Calculated properties

Formula & Symmetry & System & Method & Remark & Result \\
\hline
BaMgC2N4 & P2/m & - & N12-SX & doubtful: it includes the strain energy of another functional's geometry & mixing energy relative to MgCN$_2$ and BaCN$_2$ in the R-3m structure 113.7 meV atom⁻¹ \\
Na$_2$LiRhH$_6$ & P-3m1, no. 164 & +1.6% biaxial strain in the (0001) plane, other dimensions held & r2SCAN & - & strain energy per atom 1.129 meV atom⁻¹; half-trace of the in-plane stress tensor (compression negative) 0.948 GPa \\
BeCu2SnSe4 & I-4 & - & r²SCAN+SOC & - & formation energy per atom -0.48 eV per atom \\
Sr$_2$Fe$_2$OS$_2$Cl$_2$ & I4/mmm, no. 139 & +2% uniaxial strain along [001], other dimensions held & optB86b-vdW & - & net magnetic moment μ 0.89 Bohr magnetons per atom \\
CuPN2 & I-42d & - & GW (G₀W₀@PBE) & - & calculated E$_g$ 2.61 eV \\
Ti$_2$AlCu & P4/mmm, no. 123 & on the lattice of Ti2AlAg & MS2 & - & net magnetic moment μ 0.48 Bohr magnetons per atom \\
In$_2$Ga$_2$S$_3$Se & R3m, no. 160 & - & SevenNet-0+D3(BJ) (machine-learned potential) & - & lowest zone-center optical phonon frequency (negative if imaginary) 18.76 1/cm \\
Pd$_5$SiP & P4/mmm, no. 123 & on the lattice of Ni5SiP & r2SCAN & - & mean density of states in a window of roughly ±0.2 eV centred on E$_F$ 0.306 states/eV per atom \\
Nb2S5 & C2/m & - & PBEsol & - & lowest zone-center optical phonon frequency (negative if imaginary) -90.17 1/cm \\
LaYRu$_2$Co$_2$B$_4$ & C222, no. 21 & - & LDA & - & mean density of states in a window of roughly ±0.2 eV centred on E$_F$ 0.279 states/eV per atom \\
MgCo$_6$P$_4$ & P-6m2, no. 187 & - & PBEsol+DMFT & - & largest persistent d-electron local moment in the paramagnet 0.163 μB; max. d-shell μ$_{inst}$ 1.369 μB; mass enhancement factor 1.359 \\
Cs$_2$InCl$_5$ & I4mm, no. 107 & - & r²SCAN+D4 & - & formation energy per atom -1.93 eV per atom \\